First-principles data

Formula, System, Functional, Remark, Result
Mo(CH2CHCH2)Cp(CO)2 adsorbed on Mo(110) precovered with 1.7 (Cp) per nm², simulation cell of 1.75 nm² in the surface plane, rev-vdW-DF2, an adsorbed state may be short-lived, max. C-C bond length (adsorbate) 1.50 Å; maximum C-O bond length within the adsorbate 1.36 Å
Ti(N(CH3)2)2(NH2)Cp adsorbed on N/Ti-terminated TiN(100), -, rev-vdW-DF2, "some starts fell apart, so it may be short-lived", max. C-C bond length (adsorbate) 1.46 Å
Ti(cyclo[CCHCHCHCHCH]) adsorbed on Si/Ti-terminated Ti5Si3(0001), -, rev-vdW-DF2, the program warned about an electronic state, max. C-C bond length (adsorbate) 1.48 Å
Cu(hfac) adsorbed on Al-terminated θ-CuAl2(001), hfac: hexafluoroacetylacetonate, rev-vdW-DF2, -, max. C-C bond length (adsorbate) 1.53 Å; maximum C-F bond length within the adsorbate 1.37 Å
Al(CH3CH(CH2)CH3)Br2(ads) on Al3Sc(111) terminated by a mixed Al/Sc layer, -, rev-vdW-DF2, -, max. C-C bond length (adsorbate) 1.54 Å
Ir(EtCp)(chd) adsorbed on Ir(111) precovered with 5.6 NH per nm², "1.61 nm² cell, chd: 1,3-cyclohexadiene", rev-vdW-DF2, the layer has a lower arrangement that the search missed; the search may have missed a lower arrangement of the layer, max. C-C bond length (adsorbate) 1.53 Å; maximum Ir-C bond length within the adsorbate 2.30 Å
SiH3N(C(CH3)(NCH(CH3)2))(CH(CH3)2)/Co(0001), -, rev-vdW-DF2, "some starts fell apart, so it may be short-lived", max. C-C bond length (adsorbate) 1.53 Å; maximum C-N bond length within the adsorbate 1.49 Å; N-Si bond length of the adsorbed species 1.76 Å; Si-H bond length of the adsorbed species 1.49 Å
cyclo[CH(CH2CH3)CH2CH2CH2CH2] adsorbed on the mixed Ru/Si-terminated (110) surface of CsCl-type RuSi, -, rev-vdW-DF2, -, max. C-C bond length (adsorbate) 1.55 Å; C-H bond length of the adsorbed species 1.14 Å